Task: estimate the PBEsol ΔSCF on r2SCAN geometries result for the vacancy–B complex (V$_\text{C}$–B$_\text{C}$) in 4H-silicon carbide (space group P6$_3$mc, #186) (4H polytype, charge +1, on the C site with 4 Si at 1.89 Å, atom: B with 4 Si at 1.87 to 1.95 Å, part of the defect) (remark: such values missed their lab check, which had only other elements).
Answer: core-level B 1s binding-energy shift (relative to B on Si's site at charge -1) -2.56 eV

Q: What does LAK on r2SCAN geometries give for a Zn atom (bonded to 5 O; 3.27 Å from the defect) at interstitial H (charge -1; as a hydroxyl; nearest metals Zn at 2.3 Å, Zn at 2.5 Å, In at 2.8 Å, In at 2.8 Å and Zn at 2.9 Å) in amorphous 3:1:2 indium-gallium-zinc oxide (remark: such values missed their lab check; a learned potential made the glass; it may ionize in a larger cell; metals trap two of the electrons, and in HSE06 such forms are almost never as stable as charge +1)?
A: The quadrupole coupling C_Q of ⁶⁷Zn is -28.0 MHz.

Q: What does r2SCAN ΔSCF on HSE06 geometries give for a Zn atom (bonded to 4 O at 1.94 to 2.06 Å; 2.3 Å from the defect's centre; 7.0 Å into the amorphous InGaZnO4 from the interface) at an O vacancy (charge 0; 6.4 Å into the amorphous InGaZnO4 from the interface) in a stack of amorphous Al2O3 on amorphous InGaZnO4 (remark: atoms' shifts narrowly missed their lab check; one small model of the interface)?
A: The core-level Zn 2p binding-energy shift (relative to the mean line inside the amorphous InGaZnO4 without the defect) is 0.05 eV.

Task: estimate the HSE06-D3//r2SCAN+rVV10 result for O3 adsorbed on fluorinated bixbyite In2O3(111), with 3.4 bridging F per nm² (coverage 0.56 per nm², intact) (remark: not checked against measurements).
Answer: adsorption energy (negative if bound) -0.42 eV